Calculated properties

* Br adatom on Br-precovered (7.4 per nm²), Si-terminated Mo3Si(110), simulation cell of 1.35 nm² in the surface plane: rev-vdW-DF2 net Bader charge on the adsorbate -0.58 e, work function change on adsorption 0.01 eV, highest harmonic wavenumber of the adsorbate 163 cm-1
* atomic O adsorbed on Mo(321) precovered with 2.7 CH2CHCH2 per nm², 1.11 nm² cell: rev-vdW-DF2 net Bader charge on the adsorbate -1.07 e, work function change on adsorption 0.05 eV, highest harmonic wavenumber of the adsorbate 490 cm-1
* COOH on PF3-precovered Ru(0001) (2.9 PF3/nm²), simulation cell of 1.02 nm² in the surface plane: rev-vdW-DF2 net Bader charge on the adsorbate -0.36 e, work function change on adsorption 0.01 eV, highest harmonic wavenumber of the adsorbate 3569 cm-1
* SiMe3Cl adsorbed on bare α-Al2O3(1-102), coverage 0.82 per nm², intact: r2SCAN+rVV10 (remark: at best metastable, as a reacted form is lower in r2SCAN+rVV10) net Bader charge on the adsorbate -0.01 e, vacuum level shift on adsorption -0.75 eV
* NiCp(NO) adsorbed on Ni/Si-terminated NiSi(111) precovered with 5.2 Cl per nm², 1.16 nm² cell: rev-vdW-DF2 (remark: the layer rearranges into a higher form than its reference, and a lower one may exist; the search may have missed a lower arrangement of the layer) net Bader charge on the adsorbate -1.80 e, work function change on adsorption -0.65 eV, highest harmonic wavenumber of the adsorbate 3184 cm-1
* SiCl4 on SiCl-precovered (3.8 nm⁻²) Ni-terminated δ-Ni2Si(100), b<a<c, simulation cell of 1.05 nm² in the surface plane: rev-vdW-DF2 net Bader charge on the adsorbate 0.01 e, work function change on adsorption -0.38 eV, highest harmonic wavenumber of the adsorbate 602 cm-1
* Al adatom on Rh(111) precovered with 11.4 Al atoms per nm², simulation cell of 1.57 nm² in the surface plane: rev-vdW-DF2 (remark: the surface itself rearranges; the layer has a lower arrangement that the search missed; the search may have missed a lower arrangement of the layer) net Bader charge on the adsorbate 0.96 e, work function change on adsorption 0.00 eV, highest harmonic wavenumber of the adsorbate 252 cm-1
* Co(iPr-amd)2 adsorbed on Si-terminated CoSi2(111) precovered with 2.0 N(CH3)2 per nm², 1.49 nm² cell, iPr-amd: N,N'-diisopropylacetamidinate: rev-vdW-DF2 net Bader charge on the adsorbate 0.11 e, work function change on adsorption -0.33 eV, highest harmonic wavenumber of the adsorbate 3081 cm-1
* HF adsorbed on (112)-oriented, Si-terminated tetragonal WSi2 after prior adsorption of 16.9 F atoms/nm², simulation cell of 1.24 nm² in the surface plane: rev-vdW-DF2 (remark: the surface itself rearranges; the layer has a lower arrangement that the search missed; may include a further rebuilding of the surface) net Bader charge on the adsorbate 0.00 e, work function change on adsorption 0.04 eV, highest harmonic wavenumber of the adsorbate 3858 cm-1
* SiH2CH3 on CH3-covered, Si-terminated NbSi2(10-12) (CH3 coverage 7.8 nm⁻²), simulation cell of 1.53 nm² in the surface plane: rev-vdW-DF2 (remark: the surface itself rearranges; the layer rearranges into a higher form than its reference, and a lower one may exist; an adsorbed state may be short-lived; may include a further rebuilding of the surface) net Bader charge on the adsorbate -0.51 e, work function change on adsorption -0.06 eV, highest harmonic wavenumber of the adsorbate 3050 cm-1
* atomic O adsorbed on Si-terminated TaSi2(10-12) precovered with 5.9 O per nm², 1.53 nm² cell: rev-vdW-DF2 (remark: the surface itself rearranges) net Bader charge on the adsorbate -1.60 e, work function change on adsorption 0.16 eV, highest harmonic wavenumber of the adsorbate 777 cm-1
* CH3CH(CH2)CH3 on Al-terminated Al3Ta(110) with 17.2 preadsorbed Al atoms per nm², simulation cell of 1.4 nm² in the surface plane: rev-vdW-DF2 (remark: the surface itself rearranges) net Bader charge on the adsorbate -0.72 e, work function change on adsorption 0.00 eV, highest harmonic wavenumber of the adsorbate 3001 cm-1